crystal; case; method; remark; ΔH(298 K) of reaction [eV]
the reaction 3 Rh(CH2CHCH2)(CO)2(g) + 2 Si2H6(g) → Rh3Si4(s) + 3 CH3CHCH2(g) + 6 CO(g) + 9/2 H2(g); -; CCSD(T) with measured sublimation enthalpies and rev-vdW-DF2's formation energy of the solid; -; -6.50
the reaction Ta(CH3O)5(g) + 2 SiH2I2(g) → TaSi2(s) + 5 CO(g) + 15/2 H2(g) + 4 HI(g); -; ωB97M-V with measured sublimation enthalpies and rev-vdW-DF2's formation energy of the solid; this method missed its lab check; 9.57
reaction Ir(acac)3(g) + 9/2 CH3CH(CH3)OH(g) → Ir(s) + 9/2 CH3C(CH3)O(g) + 6 CH3CHO(g) + 3/2 C2H4(g); acac: acetylacetonate; ωB97M(2) with measured sublimation enthalpies; the same calculation in ωB97M-V missed its lab check; 4.77
the reaction 3/2 Zn(C2H5)2(g) + RuOF4(g) → Ru(s) + 3/2 ZnF2(g) + 1/2 CF2O(g) + 5/2 C2H6(g) + 1/2 CO(g); -; ωB97M(2) with measured sublimation enthalpies; the same calculation in ωB97M-V missed its lab check; -6.39
heterogeneous reaction Ni(CH2CHCH2)2(gas) + Si2H6(gas) → NiSi2(solid) + 2 CH3CHCH2(gas) + 2 H2(gas); -; ωB97M(2) with measured sublimation enthalpies and rev-vdW-DF2's formation energy of the solid; the same calculation in ωB97M-V missed its lab check; -2.12
reaction Ni(PF3)4(g) + 1/2 Si2Cl6(g) + 3/2 H2(g) → NiSi(s) + 4 PF3(g) + 3 HCl(g); -; CCSD(T) with measured sublimation enthalpies and rev-vdW-DF2's formation energy of the solid; -; 2.87
reaction MoCp(CO)2(NO)(g) + 3 H2O(g) → Mo(s) + HCN(g) + 6 CO(g) + 5 H2(g); -; ωB97M(2) with measured sublimation enthalpies; the same calculation in ωB97M-V missed its lab check; 4.65
the reaction Rh(acac)3(g) + 18 HCOOH(g) → Rh(s) + 33 CO(g) + 39/2 H2(g) + 9 H2O(g); acac: acetylacetonate; ωB97M(2) with measured sublimation enthalpies; the same calculation in ωB97M-V missed its lab check; 22.26
reaction MoO2Br2(g) + 5 SiH2I2(g) → MoSi2(s) + SiBr2(g) + 2 SiO(g) + 5 H2(g) + 10 I(g); -; ωB97M(2) with measured sublimation enthalpies and rev-vdW-DF2's formation energy of the solid; the same calculation in ωB97M-V missed its lab check; 18.34
reaction TiCl4(g) + 13/3 Al(CH3)3(g) + 13/2 H2(g) → Al3Ti(s) + 4/3 AlCl3(g) + 13 CH4(g); -; CCSD(T) with measured sublimation enthalpies and rev-vdW-DF2's formation energy of the solid; -; -9.17
reaction 3 Pt(MeCp)(CH3)3(g) + 1/2 Si2Cl6(g) → Pt3Si(s) + 3 cyclo[C(CH2)CHCHCHCH](g) + 9/4 C2H4(g) + 9/2 CH4(g) + 3 HCl(g); -; CCSD(T) with measured sublimation enthalpies and rev-vdW-DF2's formation energy of the solid; -; -1.41
reaction 2 Ru(C6H6)(chd)(g) + 3 SiH4(g) → Ru2Si3(s) + 2 C6H6(g) + 6 C2H2(g) + 8 H2(g); chd: 1,3-cyclohexadiene; ωB97M-V with measured sublimation enthalpies and rev-vdW-DF2's formation energy of the solid; this method missed its lab check; 6.69